Computed values

| formula | symmetry | system | theory | remark | result |
|---|---|---|---|---|---|
| Br₅InTl₄ | I4/m | (110) surface plane, 14.6 Å film | SCAN+rVV10 | - | ionisation energy 5.3 eV |
| ScNbSi | P4/nmm | (100) surface, 9.6 Å film | r2SCAN meta-GGA | - | DOS near E_F (about ±0.2 eV) 1.054 states/eV per atom |
| La3Y2Sc4Ga6 | F222 | - | PET-MAD-S 1.6 (machine-learned potential) | - | polycrystalline shear modulus in the Voigt-Reuss-Hill approximation 24.28 GPa; Hill Young's modulus E_H 64.08 GPa; highest Gamma-point phonon wavenumber of the calculated cell 231.6 cm-1; mixing energy relative to LaSc₂Ga₂ and LaY₂Ga₂ in the I4/mmm structure 8.108 meV/atom; Hill-averaged Poisson ratio 0.320; isotropic aggregate V_P 4.182 km/s |
| Co₁₂Nb₂TaW | P3m1 | substitutional Hf on the Nb site (Hf_{Nb}) (site 1 of 2), 1 in 6 | HSE06 hybrid DFT | - | DOS near E_F (about ±0.4 eV) 0.439 states/eV per atom |
| orthorhombic CsPbCl3 | Pnma | neutral Cl vacancy (site 2 of 2), 40-atom cell | r2SCAN+rVV10 | - | theoretical widest gap in the density of states around E_F 1.856 eV; theoretical electronic gap between occupied and empty levels 0.000 eV |
| Pb₃Yb | Pm3̄m | (111) surface plane, 5.6 Å film | GGA-PBEsol | doubtful | DOS near E_F (about ±0.2 eV) 1.175 states/eV per atom |
| β1-AlCu₃ | - | substitutional Ru on the Cu site (Ru_{Cu}) (next to 4 Al and 4 Cu), 1 in 24 | r2SCAN+D3(BJ)-ATM | doubtful | substitution energy -0.2 eV |
| Co₆FeP₄ | P6̄m2 | - | DFT-LDA | not the ground state | DOS near E_F (about ±0.4 eV) 0.881 states/eV per atom; spin polarization ratio near the Fermi energy -40.37 %; largest atomic spin magnetic moment 2.637 μB |
| Ru₂Si | Pnma | - | optB88-vdW | - | DOS near E_F (about ±0.4 eV) 0.801 states/eV per atom |
| MgRh₃Ti₂ | P4/mmm | neutral antisite Rh on the Ti sublattice (Rh_{Ti}), 24-atom cell | r2SCAN meta-GGA | - | average nearest-neighbor outward relaxation at the defect site 0.090 Å; largest host-atom relaxation distance 0.342 Å |
| HfNb₂Si₂ | P4/mbm | (100) surface plane, 10.2 Å film | HSE06 hybrid DFT | - | work function 4.1 eV |
| PtNi4Cu4 | I4/mmm | - | MACE-MPA-0 (machine-learned potential) | - | bulk modulus B_0 168 GPa |